* C11H12FIN4O3 (P1), at 2 GPa: r2SCAN+D3(BJ) (remark: without LO-TO splitting) highest Γ-point phonon frequency 3705 cm⁻¹
* tetragonal TaNbPt (P4/nmm, tetragonal): SevenNet-l3i5 (machine-learned potential) (remark: without LO-TO splitting) highest Γ-point phonon frequency 205 cm⁻¹
* cubic HfPdNiGa (F-43m, cubic): DFT-PBEsol (remark: without LO-TO splitting) highest Γ-point phonon frequency 168 cm⁻¹
* monoclinic BaPbIn4O8 (Pm, monoclinic): SevenNet-l3i5 (machine-learned potential) (remark: without LO-TO splitting) highest Γ-point phonon frequency 622 cm⁻¹